Calculated properties

trigonal C1 Si3 (P-3m1, trigonal) | DFT (LDA) | enthalpy of formation 0.89 eV/atom
tetragonal Ba1 F6 Rb2 Zn1 (P4/mmm, tetragonal) | PET-MAD-S 1.6+D3(BJ) (machine-learned potential) | enthalpy of formation -3.13 eV/atom
hexagonal Ba1 Hf1 Lu2 (P-6m2, hexagonal) | rSCAN (remark: doubtful: it includes the strain energy of another functional's geometry) | enthalpy of formation 0.29 eV/atom
cubic Hg1 Mo1 Ta2 (Fm-3m, cubic) | DFT-PBE | enthalpy of formation 0.33 eV/atom